{"compound": "aqueous cleavage of the Sn-O bond of Sn(OH)3-OSn(OH)3 (a cluster model of SnO2) by oxalic acid", "system": "pathway with the entering group first bound to the metal, at 1 M etchant with 3 more explicit waters", "method": "PBE0-D3(BJ)/SMD//B3LYP-D4", "remark": "this method missed its lab check; includes the metal's uptake of water; the metal may hold too few waters; forms with a further bridge, which can be much lower, were left out", "free energy of intermediate 3 with respect to the isolated reactants at 25 °C (bond not yet cleaved, metal bearing a new group other than water) [kJ mol⁻¹]": -137.9, "G_rel of the product complex (25 °C, reference: infinitely separated reactants) [kJ mol⁻¹]": -94.8}
{"compound": "In-Ga-Zn oxide (amorphous, 1:3:6 metal atomic ratio)", "system": "O atom (bonded to 1 In and 3 Zn; 3.68 Å from the defect) at an O vacancy holding one H (charge -1; as H on metal; the missing O was bonded to 1 In, 1 Ga and 2 Zn; nearest metals Ga at 1.9 Å, Zn at 2.0 Å, Zn at 2.3 Å, In at 2.9 Å and Zn at 3.5 Å)", "method": "LAK on r2SCAN geometries", "remark": "such values missed their lab check; a learned potential made the glass; it may ionize in a larger cell; metals trap two of the electrons, and in HSE06 such forms are almost never as stable as charge +1", "¹⁷O C_Q [MHz]": -2.43}
{"compound": "wurtzite AlN", "system": "Mn incorporated on the Al sublattice, defect charge +2, spin moment 2 μ_B, concentration 1·10²⁰ cm⁻³, neglecting scattering by free electrons and holes", "method": "PBEsol (partly with r2SCAN force constants) + T-matrix and Boltzmann transport", "remark": "the same calculation in r2SCAN missed its lab check on dopants that give free carriers; leaves out scattering by the defect's spin or reorientation", "average phonon-defect scattering rate at 2 THz due to the mass difference only [ns⁻¹]": 0.16, "average phonon-defect scattering rate at 3 THz due to the mass difference only [ns⁻¹]": 0.99, "average phonon-defect scattering rate at 4 THz due to the mass difference only [ns⁻¹]": 4.3, "average phonon-defect scattering rate at 6 THz due to the mass difference only [ns⁻¹]": 64, "average phonon-defect scattering rate at 8 THz due to the mass difference only [ns⁻¹]": 46, "average phonon-defect scattering rate at 12 THz due to the mass difference only [ns⁻¹]": 36}
{"compound": "solid Ru(C5Me5)(CO)2Cl", "system": "molecular crystal, space group P21/c, 4 formula units per primitive cell", "method": "r2SCAN-D4//rev-vdW-DF2", "remark": "the same calculation in rev-vdW-DF2 missed its lab check on differences between like compounds", "electronic sublimation energy (no vibrational corrections) [kJ mol⁻¹]": 107.8, "sublimation enthalpy at 298 K from the static energy with a −2RT correction [kJ mol⁻¹]": 102.8, "D4 vdW part of the vibrationless sublimation energy [kJ mol⁻¹]": 55.4}
{"compound": "unsupported (011) nanosheet comprising 8 cationic layers of orthorhombic Pca21-ZrO2", "system": "polar along c, each face carrying 2 H2O per 38 Å² surface cell", "method": "PBEsol on r2SCAN+rVV10 geometries", "remark": "not checked against measurements; includes the effect of the field from its faces' net charge; it may have no barrier to the lower form; only metastable", "surface excess energy per unit area relative to the parent crystal and gaseous H2O at 0 K, averaged over both sides [J m⁻²]": 0.283, "energy measured from the monoclinic (P21/c) bulk and a reservoir of free H2O at 0 K [meV per cation]": 135.9}
{"compound": "F segregant at the Σ11 (113)[1-10] STGB in fcc Cu", "system": "A = 0.85 nm² per solute", "method": "r²SCAN", "remark": "not checked against measurements", "segregation energy to the free surface, referenced to a substitutional solute in bulk Cu, without solute migration to another surface site after cleavage (negative favours segregation) [eV]": -2.08}
{"compound": "c-[C(CHCH3)CHCHCHCH]* + O* → c-[C(CHCH2)CHCHCHCH]* + OH* on Ir(111)", "method": "optB88-vdW//rev-vdW-DF2", "remark": "the same calculation in rev-vdW-DF2 missed its lab check; a lower path, on which other bonds change too, may exist", "reaction barrier referenced to the separately adsorbed reactants [eV]": 1.60}
{"compound": "gaseous SnHMe3", "system": "name: hydridotrimethyltin", "method": "CCSD(T)//ωB97X-D3(BJ)", "remark": "not checked against measurements", "ionization energy without geometry relaxation [eV]": 9.93, "IP_ad [eV]": 8.95}